DFT results

With HSE06 on r²SCAN geometries, we obtain for an O atom (bonded to 2 Ga and 1 Zn at 1.86 to 1.91 Å) in amorphous InGaZnO4 of low density (4.75 g/cm³) (defect-free, quenched sample 3) (remark: such values missed their lab check; a learned potential made the glass) a quadrupole coupling C_Q of ¹⁷O of 4.76 MHz.